Computed values

1. scheelite-type LuVO4 [I41/a], electrons: r2SCAN+SOC max. power factor/τ (T = 300 K) 6.8 ×10¹⁰ W/(m K² s), max. power factor/τ (T = 600 K) 18 ×10¹⁰ W/(m K² s), max. power factor/τ (T = 900 K) 24 ×10¹⁰ W/(m K² s)
2. Cs2NaVO4 [P2_1/m], hole-type charge carriers: HSE06+SOC (remark: The holes are so heavy that they may hop rather than move in bands, which the calculation assumes) max. power factor/τ (T = 300 K) 15 ×10¹⁰ W/(m K² s), max. power factor/τ (T = 600 K) 17 ×10¹⁰ W/(m K² s), max. power factor/τ (T = 900 K) 15 ×10¹⁰ W/(m K² s)
3. TlHg5Cl11 [C2/m], electron transport: r2SCAN+SOC max. power factor/τ (T = 300 K) 4.1 ×10¹⁰ W/(m K² s), max. power factor/τ (T = 600 K) 11 ×10¹⁰ W/(m K² s), max. power factor/τ (T = 900 K) 18 ×10¹⁰ W/(m K² s)
4. Li2ZnSnSe4 [Pc], electron transport: HSE06+SOC max. power factor/τ (Seebeck magnitude ≥ 100 μV/K, T = 300 K) 2.4 ×10¹⁰ W/(m K² s)
5. SrMgCr2O8 [P-3m1], electrons: r2SCAN+SOC (remark: The electrons are so heavy that they may hop rather than move in bands, which the calculation assumes) max. power factor/τ (T = 300 K) 17 ×10¹⁰ W/(m K² s), max. power factor/τ (T = 600 K) 16 ×10¹⁰ W/(m K² s), max. power factor/τ (T = 900 K) 15 ×10¹⁰ W/(m K² s)
6. Bi2MoO6 [Cmce], electron transport: r2SCAN+SOC (remark: The undoped crystal's own electrons and holes change the coefficient by 10 μV/K or more up to 10¹⁹ per cm³ at 600 K and up to 10¹⁹ at 900 K, and the second set's often at heavier doping and lower temperature too. Those values hang on the gap, and on giving electrons and holes the same relaxation time. r2SCAN usually makes a gap too narrow. HSE06 gives these bands a gap of 1.02 eV) max. power factor/τ (T = 300 K) 7.0 ×10¹⁰ W/(m K² s), max. power factor/τ (T = 600 K) 14 ×10¹⁰ W/(m K² s), max. power factor/τ (T = 900 K) 19 ×10¹⁰ W/(m K² s)
7. Li5AlS4 [P2_1/m], electron transport: HSE06+SOC max. power factor/τ (Seebeck magnitude ≥ 100 μV/K, T = 300 K) 7.5 ×10¹⁰ W/(m K² s)
8. BaCaZnP2 [Cmc2_1], electron transport: r2SCAN+SOC (remark: The undoped crystal's own electrons and holes change the coefficient by 10 μV/K or more up to 10¹⁸ per cm³ at 900 K, and the second set's often at heavier doping and lower temperature too. Those values hang on the gap, and on giving electrons and holes the same relaxation time. r2SCAN usually makes a gap too narrow. HSE06 gives these bands a gap of 1.18 eV) max. power factor/τ (T = 300 K) 3.9 ×10¹⁰ W/(m K² s), max. power factor/τ (T = 600 K) 12 ×10¹⁰ W/(m K² s), max. power factor/τ (T = 900 K) 26 ×10¹⁰ W/(m K² s)
9. RbScS2 [R-3m], electron transport: HSE06+SOC max. power factor/τ (T = 300 K) 13 ×10¹⁰ W/(m K² s), max. power factor/τ (T = 600 K) 36 ×10¹⁰ W/(m K² s), max. power factor/τ (T = 900 K) 64 ×10¹⁰ W/(m K² s)
10. Ba4BiAsO [I4mm], hole-type charge carriers: HSE06+SOC max. power factor/τ (T = 300 K) 3.1 ×10¹⁰ W/(m K² s), max. power factor/τ (T = 600 K) 7.7 ×10¹⁰ W/(m K² s), max. power factor/τ (T = 900 K) 12 ×10¹⁰ W/(m K² s)
11. Y3ONS2 [C2/m], electrons: HSE06+SOC max. power factor/τ (T = 300 K) 9.0 ×10¹⁰ W/(m K² s), max. power factor/τ (T = 600 K) 18 ×10¹⁰ W/(m K² s), max. power factor/τ (T = 900 K) 28 ×10¹⁰ W/(m K² s)
12. ordered Ba0.5Ca0.5CO3 [P321], electron transport: r2SCAN+SOC max. power factor/τ (T = 300 K) 4.1 ×10¹⁰ W/(m K² s), max. power factor/τ (T = 600 K) 11 ×10¹⁰ W/(m K² s), max. power factor/τ (T = 900 K) 16 ×10¹⁰ W/(m K² s)